Mg2ZnS2Se [Cmc21] | r²SCAN | atomic volume 22.7 Å³/atom